Simulation summary

r2SCAN run on Nb2Mo7W5 in Pm, no. 6 finished: mean Mo–neighbor distance (8 nearest neighbors) = 2.750 Å, mean W–neighbor distance (8 nearest neighbors) = 2.753 Å
r2SCAN run on MoWS3 in Pm, no. 6 finished: mean Mo–neighbor distance (8 nearest neighbors) = 2.569 Å, mean W–neighbor distance (8 nearest neighbors) = 2.553 Å
r2SCAN run on Fe9Mo3Co2 in Amm2 (remark: doubtful) finished: mean Mo–neighbor distance (8 nearest neighbors) = 2.535 Å
r2SCAN run on Nb2TaMo5W in Cm, no. 8 finished: mean Mo–neighbor distance (8 nearest neighbors) = 2.763 Å
r2SCAN run on Zr4Mo3WSi4 in C2/m, no. 12 finished: mean Mo–neighbor distance (8 nearest neighbors) = 2.678 Å, mean W–neighbor distance (8 nearest neighbors) = 2.668 Å
r2SCAN run on V9Mo2 in C2/m, no. 12 finished: mean Mo–neighbor distance (8 nearest neighbors) = 2.611 Å
r2SCAN run on V6CrMo4In in Imm2, no. 44 finished: mean Mo–neighbor distance (8 nearest neighbors) = 2.649 Å